Simulation summary

Crystal & Space group & Case & Functional & Remark & Result \\
\hline
amorphous SiO2 with 4.1 OH/nm² & - & gain peak (mostly the antisymmetric Si-O stretch of O bonded to two Si) in the infrared difference spectrum (after less before, reacting groups only, field normal to the surface, 20 cm-1 line width) of the step O-H* + SiHCl3 → O-SiHCl2* + HCl, cell area 1.5 nm² & r2SCAN+rVV10 & such values missed their lab check in r2SCAN+rVV10; one small patch, and a learned potential made the glass; the product may have lower forms & ν̃_harm 1146 1/cm \\
pristine Si(100) in the p(2×2) asymmetric-dimer structure & - & band of the torsion of CH3 bonded to N (one mode per cell) at the reacting site after the step Hf(NEtMe)4 → Hf(NEtMe)3* + NEtMe*, cell area 1.2 nm² & r2SCAN+rVV10 & the product may have lower forms & ν̃_harm 324 1/cm \\
hydroxylated (-111) surface of monoclinic HfO2 with 2.3 terminal OH/nm² and 2.3 bridging OH/nm² & - & band of the bend of OH bonded to Hf (3 modes per cell), cell area 1.3 nm² & r2SCAN+rVV10 & such values missed their lab check in r2SCAN+rVV10 & ω_harm (intensity-weighted mean) 693 1/cm \\
hexagonal gallium mononitride & - & nearest-neighbor N_i–Ge_Ga pair, charge 0, Cs symmetry, local vibrational mode: the highest of 5, mainly a stretch of N-N & RPBE at r2SCAN's lattice & - & ν_harm 1101 1/cm \\
4H-SiC & P63mc & interstitial C next to interstitial C, 4H polytype, charge +2, Cs symmetry, local vibrational mode: the 2nd highest of 4 & DFT (r2SCAN) & - & ν_harm 1386 1/cm; ω_harm (both defect ¹²C → ¹³C) 1361 1/cm \\
bixbyite diindium trioxide & Ia-3, #206 & N_i defect, charge +2, C1 symmetry, local vibrational mode: the highest of 3 & PBEsol at r2SCAN's lattice & its lab check passed, but had no case like this & ν_harm 1120 1/cm \\
amorphous Si3N4 surface terminated with 4.3 NH2 and 4.3 NH groups per nm² & - & band of the antisymmetric N-H stretch of hydrogen-bonded NH2 bonded to Si (one mode per cell), cell area 1.2 nm² & r2SCAN+rVV10 & such values missed their lab check in r2SCAN+rVV10; one small patch, and a learned potential made the glass & ν̃_harm 3645 1/cm; harmonic frequency ω of the deuterated analog (D for H) 2692 1/cm \\
diamond-cubic Ge & Fd-3m & Si on Ge's site next to interstitial H, at the measured lattice, charge +1, C3v symmetry, local vibrational mode: the highest of 4, an asymmetric Si-H-Ge stretch & DFT (PBEsol) & rough, as the stretch pulls hard on its neighbours & harmonic frequency calculated in the 64-atom host supercell with one k-point 1875 1/cm \\
hydroxyl-terminated α-Al2O3(0001) (15.3 μ-OH/nm²) & - & band of the antisymmetric Mo-F stretch of F bonded to Mo (mixed with the bend of OH bonded to two Al; 2 modes per cell) at the reacting site before the step O-H* + O-MoF5* → (O)2MoF4* + HF (earlier: MoF6 binds at O-H and loses F as HF), cell area 1.4 nm² & DFT (PBEsol) & such values missed their lab check in r2SCAN+rVV10; less sure, as it couples to atoms that were held & ω_harm (intensity-weighted mean) 606 1/cm \\
NH2/H-terminated AlN(10-10) (one NH2 on each surface Al, one H on each surface N) & - & band of the rock of NH2 bonded to Al (mixed with the Al-N stretch of NH2 bonded to Al; motion of the slab's own bonds; 7 modes per cell) at the reacting site before the step N-H* + HfCl4 → N-HfCl3* + HCl, cell area 0.9 nm² & HSE06-D3(BJ) & - & ω_harm (intensity-weighted mean) 746 1/cm \\
tungstenite (tungsten(IV) sulfide) & P63/mmc, #194 & H_i defect, 2H polytype, at the measured lattice, charge 0, Cs symmetry, local vibrational mode: the 3rd highest of 4, a bend or wag of H across its bond to S & DFT (PBEsol) & - & ν_harm 481 1/cm \\
gaseous SiF3⁺ & - & singlet, cation of: silicon trifluoride & ωB97X-D3(BJ) & - & harmonic vibrational frequency of mode 1 of 6 (ascending order) 309 1/cm; harmonic vibrational frequency of mode 2 of 6 (ascending order) 310 1/cm; harmonic vibrational frequency of mode 3 of 6 (ascending order) 351 1/cm; harmonic vibrational frequency of mode 4 of 6 (ascending order) 862 1/cm; harmonic vibrational frequency of mode 5 of 6 (ascending order) 1198 1/cm; harmonic vibrational frequency of mode 6 of 6 (ascending order) 1198 1/cm \\